Relaxed structures from a DFT study of interstitial Ge at the 30° Shockley partial in Si (Fd-3m)

They can include metastable forms and reference structures, such as a clean host or a free molecule. Learned potentials proposed many of the starting structures, and made any amorphous part.

The defect in the perfect supercell (GeSi576, charge -1, net moment 1 μB), relaxed in r2SCAN:
577
Lattice="20.0042 -18.8602 0 20.0042 18.8602 0 0 0 15.3993" pbc="T T T"
Si 20.011 -16.498 0.002
Si 22.231 -15.714 0.003
Si 15.563 -13.357 0.001
Si 22.229 -13.357 0.003
Si 17.785 -12.571 0.002
Si 24.449 -12.572 0.003
Si 11.117 -10.216 0.001
Si 17.784 -10.214 0.002
Si 24.449 -10.215 0.004
Si 13.338 -9.429 0.001
Si 20.006 -9.428 0.001
Si 26.667 -9.435 0.012
Si 13.337 -7.071 0.002
Si 20.001 -7.071 0.001
Si 8.896 -6.284 0.001
Si 15.558 -6.285 0.001
Si 22.222 -6.289 -0.001
Si 8.896 -3.926 0.002
Si 15.561 -3.928 0.002
Si 35.606 -3.935 0.033
Si 4.454 -3.142 0.003
Si 11.118 -3.139 0.002
Si 17.784 -3.142 0.001
Si 31.128 -3.148 0.001
Si 4.451 -0.785 0.002
Si 11.118 -0.782 0.004
Si 17.784 -0.784 0.002
Si 37.799 -0.778 0.002
Si 0.011 0.005 0.003
Si 6.673 0.003 0.004
Si 13.341 0.005 0.004
Si 20.008 0.001 -0.001
Si 33.346 0.008 0.003
Si 6.672 2.359 0.004
Si 13.34 2.362 0.007
Si 20.008 2.358 0.001
Si 33.344 2.363 0.002
Si 8.894 3.147 0.008
Si 15.563 3.148 0.005
Si 22.231 3.144 -0.001
Si 35.568 3.146 0.001
Si 8.896 5.499 0.005
Si 15.562 5.505 0.007
Si 22.232 5.502 0.001
Si 28.899 5.499 -0.001
Si 11.127 6.265 0.035
Si 17.786 6.29 0.004
Si 24.454 6.287 0
Si 31.12 6.287 0
Si 11.14 8.636 0.027
Si 17.791 8.647 0.005
Si 24.456 8.645 0.001
Si 20.014 9.432 0.004
Si 26.678 9.431 0.001
Si 13.359 9.454 0.008
Si 13.46 11.816 0.023
Si 20.021 11.789 0.005
Si 26.68 11.789 0.001
Si 15.667 12.576 0.048
Si 22.241 12.575 0.003
Si 22.237 14.932 0.002
Si 17.807 15.726 0.008
Si 28.846 -6.272 0.071
Si 18.897 -15.715 1.927
Si 18.895 -13.358 1.927
Si 25.565 -13.356 1.927
Si 14.449 -12.573 1.926
Si 21.116 -12.572 1.928
Si 14.449 -10.215 1.926
Si 21.113 -10.215 1.928
Si 27.783 -10.22 1.934
Si 10.006 -9.429 1.925
Si 16.671 -9.429 1.926
Si 23.333 -9.429 1.927
Si 10.005 -7.071 1.925
Si 16.668 -7.071 1.926
Si 23.31 -7.073 1.936
Si 30.032 -7.082 1.935
Si 12.225 -6.284 1.925
Si 18.889 -6.286 1.925
Si 25.523 -6.297 1.934
Si 32.26 -6.29 1.912
Si 5.565 -3.927 1.927
Si 12.228 -3.927 1.927
Si 18.893 -3.928 1.925
Si 25.556 -3.942 1.921
Si 32.243 -3.937 1.925
Si 27.786 -3.168 1.912
Si 7.786 -3.14 1.928
Si 14.45 -3.14 1.927
Si 21.116 -3.144 1.923
Si 34.465 -3.145 1.931
Si 1.122 -0.782 1.928
Si 7.786 -0.783 1.928
Si 14.451 -0.783 1.929
Si 21.118 -0.786 1.924
Si 27.789 -0.804 1.915
Si 34.461 -0.787 1.924
Si 3.343 0.004 1.928
Si 10.008 0.002 1.931
Si 16.673 0.003 1.927
Si 23.341 -0.001 1.921
Si 30.011 -0.008 1.919
Si 36.682 0.002 1.926
Si 3.34 2.361 1.928
Si 10.008 2.358 1.931
Si 16.673 2.361 1.929
Si 23.342 2.356 1.923
Si 30.009 2.352 1.922
Si 36.679 2.359 1.926
Si 5.562 3.147 1.929
Si 12.236 3.132 1.942
Si 18.896 3.146 1.926
Si 25.565 3.142 1.921
Si 32.23 3.145 1.926
Si 12.238 5.481 1.947
Si 18.898 5.503 1.928
Si 25.565 5.5 1.924
Si 32.231 5.502 1.926
Si 7.785 6.286 1.928
Si 14.454 6.287 1.935
Si 21.121 6.289 1.926
Si 27.788 6.286 1.924
Si 14.462 8.646 1.928
Si 21.124 8.646 1.928
Si 27.789 8.644 1.925
Si 10.002 9.421 1.936
Si 16.688 9.427 1.938
Si 23.347 9.432 1.926
Si 23.351 11.789 1.928
Si 18.94 12.575 1.947
Si 25.571 12.575 1.927
Si 18.914 14.933 1.933
Si 21.132 15.721 1.931
Si 16.735 11.782 1.965
Si 13.333 -7.072 3.85
Si 26.669 -7.069 3.843
Si 15.552 -6.285 3.848
Si 22.226 -3.93 3.848
Si 28.898 -3.943 3.844
Si 31.121 -3.151 3.844
Si 17.781 -3.141 3.849
Si 24.45 -3.144 3.843
Si 24.451 -0.787 3.846
Si 31.122 -0.793 3.845
Si 20.006 0.002 3.848
Si 26.677 -0.007 3.84
Si 33.344 -0.003 3.848
Si 26.676 2.352 3.844
Si 33.343 2.355 3.849
Si 22.23 3.146 3.847
Si 28.898 3.141 3.846
Si 22.232 5.502 3.85
Si 28.898 5.499 3.848
Si 24.454 6.288 3.848
Si 24.457 8.645 3.85
Si 20.01 -16.501 3.852
Si 22.232 -15.714 3.852
Si 15.56 -13.36 3.851
Si 22.231 -13.356 3.852
Si 17.782 -12.573 3.852
Si 24.453 -12.569 3.852
Si 11.115 -10.215 3.85
Si 17.779 -10.216 3.852
Si 24.45 -10.212 3.85
Si 13.337 -9.429 3.85
Si 20 -9.429 3.851
Si 26.673 -9.425 3.851
Si 19.987 -7.072 3.856
Si 8.898 -6.285 3.851
Si 22.205 -6.288 3.854
Si 28.898 -6.298 3.866
Si 8.897 -3.927 3.852
Si 15.559 -3.927 3.852
Si 35.575 -3.931 3.855
Si 4.458 -3.139 3.854
Si 11.119 -3.141 3.853
Si 4.455 -0.782 3.853
Si 11.119 -0.784 3.855
Si 17.783 -0.783 3.851
Si 37.794 -0.785 3.851
Si 0.007 0.002 3.852
Si 6.676 0.005 3.854
Si 13.344 -0.004 3.859
Si 13.345 2.349 3.864
Si 6.675 2.363 3.854
Si 20.007 2.359 3.85
Si 8.898 3.147 3.856
Si 15.564 3.144 3.857
Si 35.565 3.143 3.85
Si 8.897 5.504 3.855
Si 15.565 5.502 3.857
Si 11.122 6.286 3.861
Si 17.79 6.285 3.857
Si 31.119 6.287 3.85
Si 11.118 8.644 3.856
Si 17.796 8.641 3.859
Si 13.343 9.434 3.851
Si 20.018 9.43 3.856
Si 26.679 9.431 3.85
Si 13.349 11.793 3.851
Si 20.04 11.788 3.867
Si 26.682 11.789 3.851
Si 15.576 12.572 3.859
Si 22.254 12.576 3.86
Si 22.243 14.933 3.855
Si 17.793 15.718 3.853
Si 18.896 -15.716 5.776
Si 18.895 -13.358 5.776
Si 25.565 -13.354 5.778
Si 14.448 -12.574 5.775
Si 21.117 -12.571 5.777
Si 14.446 -10.216 5.776
Si 21.114 -10.214 5.775
Si 27.786 -10.21 5.776
Si 10.006 -9.428 5.775
Si 16.666 -9.43 5.775
Si 23.336 -9.428 5.774
Si 10.006 -7.071 5.777
Si 16.653 -7.072 5.774
Si 23.33 -7.07 5.771
Si 30.006 -7.071 5.783
Si 12.227 -6.285 5.777
Si 18.867 -6.285 5.771
Si 25.557 -6.289 5.761
Si 32.233 -6.289 5.774
Si 5.569 -3.927 5.778
Si 12.229 -3.928 5.778
Si 18.889 -3.927 5.774
Si 25.561 -3.93 5.766
Si 32.233 -3.932 5.771
Si 7.789 -3.139 5.778
Si 14.451 -3.143 5.78
Si 21.112 -3.14 5.769
Si 27.785 -3.144 5.763
Si 34.457 -3.146 5.774
Si 1.12 -0.783 5.777
Si 7.787 -0.781 5.779
Si 14.453 -0.787 5.783
Si 21.115 -0.783 5.772
Si 27.785 -0.787 5.768
Si 34.457 -0.788 5.774
Si 3.342 0.004 5.777
Si 10.009 0.005 5.78
Si 16.674 0.002 5.779
Si 23.338 0.006 5.767
Si 30.009 -0.002 5.769
Si 36.679 0 5.775
Si 3.34 2.361 5.777
Si 10.008 2.362 5.781
Si 16.675 2.359 5.781
Si 23.34 2.361 5.771
Si 30.009 2.355 5.772
Si 36.678 2.358 5.775
Si 5.563 3.149 5.778
Si 12.231 3.146 5.784
Si 18.898 3.143 5.778
Si 25.563 3.145 5.767
Si 32.231 3.142 5.774
Si 12.23 5.504 5.787
Si 18.9 5.499 5.78
Si 25.565 5.502 5.771
Si 32.23 5.5 5.774
Si 7.785 6.292 5.78
Si 14.453 6.291 5.782
Si 21.123 6.287 5.777
Si 27.788 6.287 5.773
Si 14.453 8.649 5.777
Si 21.128 8.644 5.779
Si 27.789 8.644 5.775
Si 10.007 9.433 5.779
Si 16.678 9.431 5.779
Si 23.35 9.431 5.777
Si 16.687 11.788 5.782
Si 23.361 11.788 5.781
Si 18.91 12.574 5.779
Si 25.579 12.576 5.779
Si 18.905 14.932 5.777
Si 21.127 15.719 5.777
Si 20.01 -16.5 7.701
Si 22.232 -15.713 7.702
Si 15.56 -13.359 7.7
Si 22.23 -13.356 7.702
Si 17.782 -12.573 7.7
Si 24.453 -12.569 7.703
Si 11.116 -10.215 7.7
Si 17.778 -10.216 7.699
Si 24.449 -10.211 7.699
Si 13.337 -9.429 7.701
Si 19.998 -9.429 7.698
Si 26.672 -9.424 7.699
Si 13.334 -7.072 7.703
Si 19.977 -7.072 7.688
Si 26.662 -7.067 7.687
Si 8.9 -6.284 7.703
Si 15.553 -6.287 7.703
Si 22.19 -6.285 7.678
Si 28.892 -6.284 7.693
Si 8.898 -3.926 7.703
Si 15.56 -3.93 7.703
Si 22.221 -3.927 7.692
Si 28.895 -3.927 7.69
Si 35.573 -3.929 7.696
Si 4.457 -3.14 7.701
Si 11.12 -3.14 7.703
Si 17.782 -3.142 7.701
Si 24.443 -3.135 7.685
Si 31.12 -3.144 7.694
Si 4.454 -0.782 7.702
Si 11.119 -0.783 7.705
Si 17.784 -0.784 7.703
Si 24.447 -0.779 7.69
Si 31.12 -0.786 7.695
Si 37.793 -0.785 7.7
Si 0.007 0.002 7.701
Si 6.676 0.006 7.703
Si 13.341 0.005 7.707
Si 20.007 0.001 7.7
Si 26.67 0.01 7.686
Si 33.344 -0.001 7.699
Si 6.674 2.363 7.704
Si 13.339 2.364 7.71
Si 20.009 2.358 7.702
Si 26.672 2.364 7.692
Si 33.343 2.357 7.699
Si 15.563 3.148 7.705
Si 22.231 3.145 7.699
Si 28.897 3.145 7.696
Si 35.565 3.143 7.7
Si 8.897 3.15 7.706
Si 8.894 5.509 7.708
Si 15.562 5.505 7.707
Si 22.233 5.501 7.702
Si 28.898 5.501 7.698
Si 11.118 6.293 7.712
Si 17.788 6.287 7.704
Si 24.456 6.287 7.699
Si 31.12 6.288 7.699
Si 17.792 8.644 7.702
Si 24.459 8.644 7.701
Si 11.117 8.651 7.706
Si 13.342 9.434 7.704
Si 20.015 9.431 7.701
Si 26.68 9.431 7.701
Si 13.347 11.792 7.696
Si 20.026 11.789 7.7
Si 26.685 11.788 7.703
Si 15.573 12.573 7.704
Si 22.245 12.575 7.7
Si 22.241 14.933 7.7
Si 17.791 15.718 7.7
Si 18.896 -15.716 9.626
Si 18.894 -13.359 9.625
Si 25.565 -13.353 9.63
Si 14.45 -12.572 9.625
Si 21.115 -12.573 9.626
Si 14.449 -10.215 9.626
Si 21.111 -10.216 9.623
Si 27.777 -10.208 9.628
Si 10.006 -9.429 9.626
Si 16.671 -9.429 9.626
Si 23.329 -9.429 9.621
Si 30.001 -9.421 9.625
Si 10.007 -7.071 9.628
Si 16.666 -7.072 9.626
Si 23.282 -7.072 9.595
Si 30.023 -7.068 9.596
Si 12.227 -6.285 9.628
Si 18.886 -6.286 9.623
Si 25.479 -6.277 9.563
Si 32.242 -6.279 9.617
Si 5.566 -3.927 9.627
Si 12.229 -3.927 9.628
Si 18.893 -3.928 9.624
Si 25.546 -3.923 9.606
Si 32.237 -3.925 9.617
Si 7.787 -3.139 9.627
Si 14.451 -3.141 9.628
Si 21.115 -3.143 9.621
Si 27.77 -3.125 9.6
Si 34.462 -3.143 9.617
Si 1.121 -0.783 9.626
Si 7.786 -0.781 9.628
Si 14.452 -0.784 9.63
Si 21.118 -0.785 9.624
Si 27.778 -0.774 9.608
Si 34.459 -0.784 9.624
Si 3.342 0.004 9.627
Si 10.008 0.005 9.629
Si 16.674 0.003 9.628
Si 23.341 0.001 9.62
Si 30.007 0.002 9.618
Si 36.681 0.002 9.624
Si 3.34 2.362 9.627
Si 10.006 2.363 9.632
Si 16.674 2.361 9.63
Si 23.342 2.358 9.623
Si 30.009 2.359 9.62
Si 36.679 2.359 9.625
Si 5.562 3.149 9.629
Si 18.897 3.145 9.627
Si 25.564 3.145 9.621
Si 32.231 3.147 9.621
Si 12.227 3.154 9.636
Si 12.223 5.515 9.645
Si 18.898 5.503 9.629
Si 25.565 5.501 9.624
Si 32.231 5.503 9.623
Si 7.783 6.295 9.634
Si 14.451 6.293 9.633
Si 21.122 6.288 9.626
Si 27.788 6.287 9.624
Si 21.125 8.645 9.626
Si 27.789 8.644 9.626
Si 14.457 8.651 9.629
Si 16.683 9.43 9.626
Si 23.347 9.431 9.625
Si 16.701 11.786 9.62
Si 23.353 11.789 9.626
Si 18.918 12.575 9.622
Si 25.573 12.575 9.626
Si 18.911 14.933 9.622
Si 21.13 15.72 9.624
Si 28.803 -6.213 11.393
Si 15.563 -13.357 11.55
Si 24.449 -10.212 11.544
Si 26.664 -9.405 11.54
Si 19.997 -7.071 11.549
Si 26.598 -7.043 11.462
Si 22.217 -6.287 11.544
Si 22.226 -3.929 11.545
Si 28.888 -3.884 11.521
Si 35.594 -3.938 11.52
Si 24.448 -3.143 11.541
Si 31.12 -3.135 11.534
Si 24.451 -0.786 11.544
Si 31.124 -0.78 11.543
Si 37.794 -0.783 11.549
Si 20.008 0.001 11.55
Si 26.674 0.002 11.542
Si 33.347 0.01 11.546
Si 26.675 2.358 11.546
Si 33.344 2.365 11.545
Si 22.231 3.144 11.549
Si 28.898 3.142 11.547
Si 35.568 3.147 11.55
Si 28.899 5.5 11.549
Si 24.455 6.287 11.55
Si 31.121 6.287 11.55
Si 11.128 8.673 11.541
Si 13.381 11.791 11.518
Si 20.024 11.789 11.549
Si 15.598 12.571 11.54
Si 22.243 12.575 11.549
Si 17.801 15.719 11.546
Si 20.01 -16.5 11.55
Si 22.23 -15.715 11.552
Si 22.229 -13.357 11.551
Si 17.785 -12.571 11.551
Si 24.449 -12.571 11.554
Si 11.117 -10.216 11.551
Si 17.784 -10.214 11.551
Si 13.339 -9.429 11.551
Si 20.005 -9.428 11.55
Si 13.338 -7.072 11.552
Si 8.896 -6.284 11.552
Si 15.558 -6.285 11.552
Si 8.897 -3.926 11.552
Si 15.561 -3.928 11.552
Si 4.455 -3.14 11.551
Si 11.118 -3.139 11.553
Si 17.784 -3.142 11.55
Si 4.453 -0.783 11.552
Si 11.118 -0.781 11.554
Si 17.785 -0.784 11.552
Si 0.007 0.002 11.55
Si 6.675 0.006 11.553
Si 13.341 0.004 11.554
Si 6.673 2.363 11.554
Si 13.34 2.361 11.557
Si 20.008 2.359 11.552
Si 15.563 3.149 11.555
Si 8.896 3.153 11.555
Si 8.887 5.51 11.565
Si 15.562 5.507 11.558
Si 22.232 5.502 11.551
Si 11.109 6.308 11.573
Si 17.787 6.29 11.554
Si 17.791 8.647 11.554
Si 24.456 8.645 11.551
Si 13.354 9.438 11.558
Si 20.015 9.432 11.551
Si 26.678 9.431 11.55
Si 26.68 11.789 11.552
Si 22.238 14.933 11.551
Si 28.708 -7.439 13.322
Si 25.558 -6.288 13.446
Si 18.903 -15.707 13.476
Si 18.9 -13.352 13.476
Si 25.549 -13.377 13.479
Si 14.45 -12.573 13.475
Si 21.121 -12.567 13.476
Si 14.45 -10.215 13.476
Si 21.122 -10.21 13.475
Si 27.755 -10.219 13.473
Si 10.006 -9.429 13.475
Si 16.672 -9.429 13.476
Si 23.343 -9.425 13.473
Si 10.007 -7.071 13.476
Si 16.669 -7.072 13.476
Si 23.334 -7.066 13.469
Si 12.227 -6.285 13.476
Si 18.889 -6.286 13.475
Si 32.425 -6.227 13.471
Si 5.565 -3.927 13.476
Si 12.229 -3.927 13.477
Si 18.894 -3.928 13.475
Si 25.555 -3.935 13.465
Si 32.22 -3.904 13.463
Si 7.786 -3.139 13.477
Si 14.451 -3.141 13.477
Si 21.118 -3.144 13.473
Si 27.777 -3.143 13.459
Ge 34.479 -3.127 13.476
Si 1.116 -0.788 13.476
Si 7.785 -0.781 13.478
Si 14.451 -0.783 13.478
Si 21.119 -0.786 13.474
Si 27.786 -0.787 13.466
Si 34.471 -0.739 13.475
Si 3.336 -0.004 13.476
Si 10.007 0.007 13.479
Si 16.674 0.003 13.477
Si 23.342 -0.001 13.471
Si 30.01 -0.002 13.47
Si 36.694 0.017 13.475
Si 3.332 2.35 13.477
Si 10.006 2.365 13.481
Si 16.674 2.361 13.479
Si 23.342 2.357 13.473
Si 30.01 2.355 13.472
Si 36.688 2.371 13.475
Si 5.55 3.134 13.478
Si 18.897 3.146 13.477
Si 25.565 3.142 13.473
Si 32.233 3.144 13.474
Si 12.229 3.151 13.48
Si 12.226 5.508 13.493
Si 18.898 5.503 13.479
Si 25.565 5.5 13.474
Si 32.232 5.501 13.474
Si 7.756 6.268 13.487
Si 14.449 6.294 13.483
Si 21.121 6.288 13.476
Si 27.788 6.286 13.474
Si 21.124 8.646 13.477
Si 27.789 8.644 13.475
Si 14.459 8.651 13.487
Si 9.999 9.339 13.492
Si 16.682 9.435 13.479
Si 23.346 9.431 13.476
Si 16.7 11.792 13.48
Si 23.35 11.789 13.476
Si 18.916 12.574 13.473
Si 25.57 12.576 13.476
Si 18.904 14.931 13.476
Si 21.124 15.716 13.476
Si 30.803 -7.443 14.531
Si 26.636 -7.078 15.395
Si 22.228 -3.931 15.398
Si 28.907 -3.923 15.371
Si 24.452 -3.149 15.394
Si 24.453 -0.791 15.395
Si 31.126 -0.79 15.393
Si 26.676 -0.005 15.394
Si 26.676 2.353 15.397
Si 28.898 3.141 15.397
